Calculated properties

| Crystal | Space group | System | Theory | Calculated band gap Eg [eV] |
|---|---|---|---|---|
| LaNi2Al5 | Immm | (010) surface plane, film 7.0 angstroms in thickness | HSE12s+SOC | 0.00 |